KAgB2O4 in Cm / MVS (remark: doubtful) / direction-averaged hole mass mh (harmonic mean): 3.063 mₑ
KZn2AlO4 in I-42m / r2SCAN meta-GGA (remark: doubtful) / direction-averaged hole mass mh (harmonic mean): 2.661 mₑ
Au2GaBS4 in I-4 / DFT (PBEsol) / direction-averaged hole mass mh (harmonic mean): 0.673 mₑ
Be4Se3O in P-43m / rSCAN / direction-averaged hole mass mh (harmonic mean): 0.471 mₑ / mixing energy relative to BeSe and BeO in the F-43m structure: 284.5 meV per atom
Ag2NaInBr4 in P2/m / rev-vdW-DF2 / direction-averaged hole mass mh (harmonic mean): 0.509 mₑ
PtClBr3 in Cc / r²SCAN+D3(BJ) / direction-averaged hole mass mh (harmonic mean): 1.755 mₑ
Mg4TaPN6 in Cm / rVV10 / direction-averaged hole mass mh (harmonic mean): 1.662 mₑ
ordered In0.6Ga0.4P in Imm2 / DFT (PBEsol) / direction-averaged hole mass mh (harmonic mean): 0.158 mₑ / arithmetic mean of the Voigt and Reuss shear moduli: 38.79 GPa / VRH-averaged elastic modulus E: 98.85 GPa / Poisson's ratio from the Hill-averaged bulk and shear moduli: 0.274 / HV (empirical estimate): 5.857 GPa
MgSb2O6 in P-31m / DFT (PBEsol) (remark: doubtful) / direction-averaged hole mass mh (harmonic mean): 3.059 mₑ
NaCaBi in F-43m / SCAN / direction-averaged hole mass mh (harmonic mean): 1.516 mₑ
Ba2GaSbO6 in Fm-3m / AK13 (remark: doubtful) / direction-averaged hole mass mh (harmonic mean): 1.228 mₑ
InSeF in C2/m / rSCAN / direction-averaged hole mass mh (harmonic mean): 0.695 mₑ